- F diffusion along the Σ13 (510)[001] symmetric tilt grain boundary in bcc Mo: RPBE (remark: the same calculation in r2SCAN missed its lab check) energy of the substitutional F above the most stable state of F there 0.07 eV, energy of the interstitial F above the most stable state of F there 0.00 eV